| crystal | space group | method | K_0 [GPa] |
|---|---|---|---|
| Zn2Cd9Hg9Te4S16 | No. 3 | r2SCAN+rVV10 | 58 |